Simulation summary

At the HSE06 level, TlAlPAs in Cm (on the lattice of InAlPAs) shows a ⟨dNN⟩ of 2.429 Å and an average nearest-neighbor distance at the 4-coordinate Tl site of 2.608 Å.